First-principles data

orthorhombic GdRuO₄ (Pca2₁) by r2SCAN meta-GGA → largest atomic magnetic moment 6.82 Bohr magnetons, saturation magnetization 0.00 T, energetic preference for ferromagnetism over the lowest-lying alternative ordering -78 meV per magnetic atom